| formula | symmetry | case | functional | remark | result | experimental value |
|---|---|---|---|---|---|---|
| BaFCl | P4/nmm | at the lattice parameters of SrFCl | r²SCAN | - | mean distance to the nearest neighbour 2.701 Å; mean distance from the Ba site to its 4 nearest neighbours 2.543 Å | - |
| Ti2CN | P4/mmm | at 6 gigapascals | LAK | - | volume 9.9 Å³/atom | - |
| PdNi3Si4 | Pm | -1% uniaxial strain along [001] | PET-OMat-S (machine-learned potential) | - | volume 12.8 Å³/atom | - |
| Ga2Al2GeO8 | C2/m | +1% axial strain in the [010] direction | r2SCAN+rVV10 | - | mean electron mass 0.35 m_e | - |
| MnFe2Ni3 | P4/mmm | -0.5% biaxial strain in the (001) plane | MACE-MPA-0 (machine-learned potential) | - | volume 11.4 Å³/atom | - |
| Y2MnFeO6 | P4/mmm | at the lattice parameters of La2MnFeO6 | GGA-PBE | - | net moment 0.65 μB/atom | - |
| PdPt3SiGe3 | Pm | - | PET-OMAD-S (machine-learned potential) | - | volume 15.8 Å³/atom | - |
| Ga6P3As2Sb | Cm | - | r²SCAN | - | mean electron mass 0.12 m_e | - |
| CdZnW2O8 | P2 | +1.5% axial strain in the [010] direction | LDA | - | mean electron mass 1.74 m_e | - |
| WS2 (tungsten disulfide) | - | 2D form, +2% in-plane uniaxial strain perpendicular to the shortest lattice vector | GFN1-xTB (tight binding) | without LO-TO splitting | top optical phonon 445 cm-1 | - |
| Ba2Fe2OS2F2 | I4/mmm | -2.4% axial strain in the [001] direction | GGA-PBEsol | - | mean transverse strain 0.570 % | - |
| NbWCN | P3m1 | +2.25% (0001) biaxial strain, out-of-plane dimension fixed | r²SCAN | - | calculated band gap 0.00 eV | - |
| In3BN4 | P3m1 | - | r²SCAN | - | volume 13.3 Å³/atom | - |
| TiCoCu2 | P4mm | at 1.5 gigapascals | GGA-PBE | - | density of states at the Fermi level 0.464 states/eV per atom | - |
| hcp Mg | P63/mmc | at 1.5 GPa | r²SCAN | doubtful | density of states within about 0.2 eV of the Fermi level 0.324 states/eV per atom | - |
| hexagonal yttrium orthoaluminate | - | - | MACE-MPA-0 (machine-learned potential) | - | energy of formation -3.38 eV/atom | YAlO3 (perovskite, Pnma): formation enthalpy = -1813.4 kJ/mol, or -3.7589 eV/atom (298 K) |